Within SOGGA, a N atom occupying an O lattice site (N_O) in MgCdZn2O4 in I-4, No. 82 (substituted fraction x = 1/16) is found to have a M_tot per cell of 0.999 μ_B and a largest local magnetic moment (spin contribution) of 0.410 μ_B.

Within r2SCAN+rVV10, the neutral Li vacancy (V_Li) (12-fold site) in Li7AuN2 in Cmmm, No. 65 (calculated in a cell of 40 atoms) is found to have a M_tot per cell of 1 μ_B and a largest local magnetic moment (spin contribution) of 0.426 μ_B.

A Sb atom occupying a Te lattice site (Sb_Te) (site 3 of 6) in Mg2BeCd3Te6 in P3m1, No. 156 (x_Sb = 16.7%) was studied in LDA (remark: doubtful), where its M_tot per cell equals 0.118 μ_B and its largest local magnetic moment (spin contribution) equals 0.041 μ_B.

A Ge atom occupying an Al lattice site (Ge_Al) (4-fold site) in θ-alumina in C2/m, No. 12 (substituted fraction x = 1/24) was studied in r²SCAN, where its M_tot per cell equals 1 μ_B and its largest local magnetic moment (spin contribution) equals 0.170 μ_B.

Within r²SCAN, a Cd atom occupying an Ag lattice site (Cd_Ag) in AgCNS in Pnnm, No. 58 (substituted fraction x = 1/8) is found to have a M_tot per cell of 1 μ_B and a largest local magnetic moment (spin contribution) of 0.207 μ_B.

Within OFR2, Au substituting for V in Mg3V2O8 in Cmce (1 in 4) (remark: doubtful: the moment doesn't fit the electron count, so bands are partly filled on this k-mesh) is found to have a M_tot per cell of 1.5 μ_B and a largest local magnetic moment (spin contribution) of 0.354 μ_B.

A Te atom occupying a Br lattice site (Te_Br) (site 2 of 5) in CsHf2Br9 in P2/c, No. 13 (substituted fraction x = 1/36) was studied in SOGGA, where its M_tot per cell equals 1.004 μ_B and its largest local magnetic moment (spin contribution) equals 0.430 μ_B.

Within GGA-PBEsol, a S atom occupying a Br lattice site (S_Br) in KHBr2 in I4/mcm, No. 140 (substituted fraction x = 1/16) is found to have a M_tot per cell of 1 μ_B and a largest local magnetic moment (spin contribution) of 0.150 μ_B.

Within GGA-PBEsol, the neutral Ti vacancy (V_Ti) in NaTi2Cl6 in P-31m, No. 162 (calculated in a cell of 27 atoms) (remark: doubtful: it relaxed to a cell whose proportions differ from the given one's by over 8%) is found to have a M_tot per cell of 4.999 μ_B and a largest local magnetic moment (spin contribution) of 1.018 μ_B.

The neutral Ca vacancy (V_Ca) (site 1 of 2) in calcium fluoride (CaF2) in P-62m, No. 189 (calculated in a cell of 27 atoms) was studied in SOGGA, where its M_tot per cell equals 2 μ_B and its largest local magnetic moment (spin contribution) equals 0.217 μ_B.

A Co atom occupying a Mg lattice site (Co_Mg) (site 2 of 2) in magnesium orthosilicate (Mg2SiO4) in P-3m1, No. 164 (substituted fraction x = 1/12) was studied in r2SCAN+rVV10, where its M_tot per cell equals 3 μ_B and its largest local magnetic moment (spin contribution) equals 2.614 μ_B.

Within BEEF-vdW, a Se atom occupying a Br lattice site (Se_Br) (site 2 of 2) in ScTl2InBr6 in R3, No. 146 (substituted fraction x = 1/18) is found to have a M_tot per cell of 1 μ_B and a largest local magnetic moment (spin contribution) of 0.277 μ_B.

La substituting for Ba (site 3 of 3) in Ba3Y4O9 in R3 (11.1% La) was studied in r2SCAN+D3(BJ), where its M_tot per cell equals 1 μ_B and its largest local magnetic moment (spin contribution) equals 0.072 μ_B.

Within GGA-PBEsol, a K atom occupying a Sr lattice site (K_Sr) in strontium orthostannate (Sr2SnO4) in P42/ncm, No. 138 (substituted fraction x = 1/8) is found to have a M_tot per cell of 1 μ_B and a largest local magnetic moment (spin contribution) of 0.122 μ_B.

The neutral Ca vacancy (V_Ca) in Ca2OsInO6 in P21/c, No. 14 (calculated in a cell of 40 atoms) was studied in r2SCAN+rVV10 (remark: not the ground state), where its M_tot per cell equals 10 μ_B and its largest local magnetic moment (spin contribution) equals 1.380 μ_B.

Within r²SCAN, V substituting for Ta (site 3 of 3) in Ta3WO6 in R3 (1 in 12) (remark: doubtful) is found to have a M_tot per cell of 0.741 μ_B and a largest local magnetic moment (spin contribution) of 2.102 μ_B.